According to HSE06 (relaxed in HSE06) + transition-state theory with r²SCAN prefactors, interstitial hydrogen in low-density amorphous InGaZnO4 (5.24 g/cm³) (sample-averaged) (remark: a learned potential made the glass; the activation energy is too high, to judge by measurements) has a base-10 logarithm of the defect diffusivity in cm²/s at 100 °C in the +1 charge state of -17.6, a base-10 logarithm of the defect diffusivity in cm²/s at 200 °C in the +1 charge state of -14.3, a base-10 logarithm of the defect diffusivity in cm²/s at 300 °C in the +1 charge state of -12.2 and a base-10 logarithm of the defect diffusivity in cm²/s at 400 °C in the +1 charge state of -10.7.